polar orthorhombic (Pca21) ZrO2 with Ce on 6.25% of the cation sites, (001) film at 0% biaxial strain, one quasi-random Zr30Ce2O64 cell, uniform polarization reversal through the tetragonal structure / DFT-LDA (remark: not checked against measurements) / transition-state energy for polarization switching, relative to the initial polar state 30.0 meV per formula unit / relative energy of the reversed state (initial state = 0, dopants not redistributed) 2.5 meV per formula unit / half the switched polarization along c 53.1 μC/cm2
wurtzite Al₀.₆₇Sc₀.₃₃N doped with 16.7% Ga on the cation sites, (0001) film, εxx = εyy = +1%, single SQS cell (Al₂₄Sc₁₆Ga₈N₄₈), lowest unconstrained switching pathway found, 48 f.u. switched / DFT-LDA (remark: not checked against measurements) / transition-state energy for polarization switching, relative to the initial polar state 67.2 meV per formula unit